DFT results

Compound	Symmetry	Case	Method	Remark	Result
GaMe3 adsorbed on hydroxylated α-Al2O3(0001), with 5.1 terminal OH and 5.1 bridging OH per nm²	-	coverage 0.73 per nm², intact	r²SCAN+rVV10	-	E_def,surf 0.33 eV; ΔE_def of the adsorbate 0.18 eV; adsorbate-surface interaction energy E_int at the adsorbed geometry -1.51 eV; nonlocal dispersion contribution to the adsorption energy -0.36 eV
Pb_1 on Rh(111)	-	-	transition-state theory on PBEsol	the same calculation in r2SCAN+rVV10 missed its lab check on barriers; only a scale, as the barrier is under 3 kT	surface-diffusion hop rate per path, lowest-barrier direction, 100 °C 6.6e+10 s⁻¹; surface-diffusion hop rate per path, lowest-barrier direction, 250 °C 1.4e+11 s⁻¹; surface-diffusion hop rate per path, lowest-barrier direction, 400 °C 2.1e+11 s⁻¹
Ru	P63/mmc	ordered alloy with As on 1 of 16 Ru sites, neutral Ru15As cell of symmetry P-6m2, in tension along [0001], other stresses relaxed	RPBE	-	σ_true at 12.5% tensile strain 29.3 GPa; σ_true at 15% tensile strain 28.1 GPa
aqueous [Hf(C7H4O3)(OH)4]²⁻	-	octahedral, singlet, ligand bound by 1 carboxyl O and 1 phenolic O; ligand, in any protonation state: salicylate	ωB97M-V/SMD//B3LYP-D4 with no outer waters	-	intrinsic atomic orbital partial charge on hafnium 1.64 e; intrinsic atomic orbital charge on the salicylate ligand -1.38 e; IAO charge per coordinated OH group (avg.) -0.57 e; IAO partial charge of the most positively charged hydrogen atom 0.384 e
trigonal Ni2Al3	P-3m1, trigonal	Ge diffusing by the vacancy mechanism, on Al's site, paired with a vacancy of Al	RPBE on r²SCAN geometries	not checked against measurements; an upper bound; activation energies built on it missed their lab check	migration energy in the (001) plane 0.82 eV; upper bound on the 3D migration barrier 1.12 eV; highest saddle-point energy for solute jumps, relative to the most stable solute–vacancy pair 0.66 eV
bulk GaAs (F-43m) in which Zr substitutes for 6.25% of the Ga (N_Zr = 1.4×10²¹ cm⁻³)	-	periodic array of neutral dopants, at the undoped r2SCAN lattice, no spin-orbit coupling	LAK on r²SCAN geometries	not checked against measurements	rms electron–impurity matrix element times supercell volume at momentum transfer 1.11 Å⁻¹, 0.41 eV from the band edge 68 eV Å³
non-crystalline In-Ga oxide of metal composition In:Ga = 1:1	-	O atom (bonded to 4 In at 2.11 to 2.33 Å), defect-free, quenched sample 8	r²SCAN with semicore states	such values missed their lab check; a learned potential made the glass	¹⁷O NMR quadrupolar coupling parameter C_Q -1.60 MHz
near-interface O vacancy in Al2O3/4H-SiC(0001)	-	0.5 Å into the amorphous Al2O3 from interface 2, the C face, (000-1), of 4H-SiC against Al2O3, total charge +1, reaction: H in the O vacancy → the vacancy + H on a nearby anion	r²SCAN + transition-state theory with a kT/h prefactor	one path at one site in one model; the reactants have a lower arrangement; not checked against measurements	log10 of the zero-point-energy-corrected forward reaction frequency in Hz (s⁻¹) at 125 °C -15.2; log10 of the zero-point-energy-corrected forward reaction frequency in Hz (s⁻¹) at 400 °C -3.5